## p(2×2) asymmetric-dimer reconstruction of clean Si(100), Cl atom (bonded to Si, and to Si of the surface) of intact adsorbed SiMe3Cl, coverage 0.85 per nm²
HSE06 ΔSCF on r2SCAN+rVV10 geometries results
remark: not checked against measurements; at best metastable, as a reacted form is lower
ΔBE(Cl 2p3/2) relative to gas-phase (CH3)3SiCl (Cl bonded to Si): 0.17 eV

## hydroxylated m-HfO<sub>2</sub>(-111) slab with 2.3 singly coordinated and 2.3 bridge-bonded OH groups per nm² of surface, Cl atom (in Cl4Ta; bonded to Ta, and to Hf of the surface; Cl-Ta 2.49 Å, Cl-surface Hf 2.59 Å) of the adsorbed product of the step O-H* + TaCl5 → O-TaCl4* + HCl, coverage 0.76 per nm²
r2SCAN ΔSCF on r2SCAN+rVV10 geometries results
remark: not checked against measurements; the product may have lower forms
Cl 2p3/2 binding energy shift relative to the average over inequivalent Cl atoms bonded to Ta in gas-phase TaCl<sub>5</sub>: -1.86 eV
initial-state part of the Cl 2p3/2 shift (relative to Cl bonded to Ta in gaseous TaCl5, the mean over its unlike such atoms): -0.84 eV
final-state (screening) part of the Cl 2p3/2 shift (relative to Cl bonded to Ta in gaseous TaCl5, the mean over its unlike such atoms): -1.02 eV

## dehydrated a-SiO<sub>2</sub> surface carrying free OH groups (1.4 per nm²) alongside strained, exposed Si atoms, Cl atom (in ClF; bonded to F, and to O of the surface) of reacted ClF3 (split into ClFO (with O from the slab, with no bond to the surface) and 2 × F (on Si)), coverage 0.69 per nm²
PBEsol ΔSCF on r2SCAN+rVV10 geometries results
remark: not checked against measurements; one small patch, and a learned potential made the glass; the surface is metastable, as it has a lower form; other products may be lower; less sure, as electrons probably drifted into a level that the hole pulls down
Cl 2p3/2 BE shift from Cl with 3 bonded F neighbors in ClF<sub>3</sub> vapor: -2.33 eV

## Ru(0001) with a quarter monolayer of atomic oxygen adsorbed at hcp hollows in a (2×2) arrangement, Cl atom (bonded to 3 Ru of the surface) of the adsorbed product of the step TiCl4 → TiCl3* + Cl*, coverage 0.99 per nm²
RPBE ΔSCF on r2SCAN+rVV10 geometries results
remark: not checked against measurements; the product may have lower forms
Cl 2p3/2 core-level shift (CLS) from Cl bound to Ti in gas-phase TiCl<sub>4</sub> after conversion to the vacuum scale by adding the adsorbate-free surface's work function: -2.23 eV